DFT results

tetragonal SnVO4 (I41md), FM configuration by DFT-PBEsol -> volume 11.0 Å³ per atom
tetragonal Bi2Zn2RbCs (P4mm) by PET-MAD-S 1.6 (machine-learned potential) -> elastic constant C44 5.29 GPa, Poisson's ratio (Hill average) 0.254, longitudinal speed of sound in a polycrystal 2.062 km/s, transverse speed of sound in a polycrystal 1.183 km/s, elastic Debye temperature 119.8 K